| crystal | symmetry | system | theory | remark | result |
|---|---|---|---|---|---|
| CoSi₂ | Fm3̄m, #225 | Pt-on-Si substitution | PBEsol on r2SCAN geometries | not checked against measurements | solution energy of Pt relative to bulk Pt and bulk Si 1.14 eV |
| VN | P6̄m2, #187 | H in an interstitial position, most stable site, H next to 3 V and 6 N, H taken from H2 gas | PBEsol on rescaled r2SCAN geometries | not checked against measurements | heat of solution without zero-point correction 0.81 eV; ZPE-corrected solution energy (ZPE from r2SCAN) 0.98 eV |
| amorphous Si₃₆N₂₂C₂₈H₅₄ (SiCN:H, [H] = 39 at.%) | - | one Ar atom, at one cell's lowest site, centred 2.86 Å from the nearest atom of the undisturbed glass, closest contact Ar to H 2.88 Å | r2SCAN+rVV10 | not checked against measurements; the glass is a bond-switching model | gas insertion energy E_ins (w.r.t. the free gas, negative for binding) -0.24 eV; change in zero-point energy on dissolution 0.01 eV |
| isolated Mo atom dissolved in a-SiOC (9% C, no H) | - | charge +2, Fermi level at mid-gap, mean over cells' lowest sites | DFT (r2SCAN) | not checked against measurements; the glass is a bond-switching model | incorporation energy with respect to bulk Mo 5.03 eV; solution energy relative to a free Mo atom -0.59 eV |